Simulation summary

With HSE06 ΔSCF on r²SCAN geometries, we obtain for the complex formed by the phosphorus vacancy and indium-site beryllium (VP–BeIn) in cubic indium monophosphide (space group F-43m, #216) (charge 0, atom: In with 3 P at 2.60 to 2.66 Å and 1 In at 3.17 Å, 2.1 Å from the defect) (remark: such values missed their lab check, which had only other elements; one k-point can split like atoms by about 0.3 eV) a change in indium 3d binding energy from its perfect-crystal value of -0.03 eV.
With RPBE ΔSCF on r²SCAN+rVV10 geometries, we obtain for a C atom (bonded to 3 H and N; one of 6 alike) of intact adsorbed Al(NMe2)3 on clean Mo(110) surface (coverage = 0.89/nm2) (remark: not checked against measurements) a core-level C 1s binding-energy shift (relative to C bonded to 3 H and N in gaseous Al(NMe2)3, after adding the adsorbate-free surface's work function) of -0.91 eV.
With r2SCAN meta-GGA, we obtain for an O atom (bonded to 1 In and 2 Zn; 3.18 Å from the defect) at interstitial H (charge -1; as a hydroxyl; nearest metals Zn at 2.4 Å, In at 2.6 Å, In at 2.7 Å, Zn at 2.8 Å and In at 2.9 Å) in amorphous In-Zn oxide (In:Zn = 2:1) (remark: not checked against measurements; a learned potential made the glass; it may ionize in a larger cell; metals trap two of the electrons, and in HSE06 such forms are almost never as stable as charge +1; includes a lasting rearrangement of the glass; without the cell's charged background, about 0.2 eV higher per unit of positive charge; with the core hole its sign may differ) an initial-state ΔBE(O 1s) vs. the O mean in the defect-free film of -0.17 eV and a ΔEB(O 1s, initial state) with respect to the same site in the defect-free cell of 0.08 eV.
Calculations on the reaction NH3* → NH2* + H* on Rh(211) precovered with 1.7 (EtCp) per nm² (1.78 nm² cell) with optB88-vdW//rev-vdW-DF2 (remark: the same calculation in rev-vdW-DF2 missed its lab check on clean surfaces' barriers; any barrier to entering the layer is left out) yield a transition-state energy referenced to the vapour-phase reactant of 0.02 eV.